1. YCu4Si3 in P4/mmm: DFT-r2SCAN formation energy -0.38 eV per atom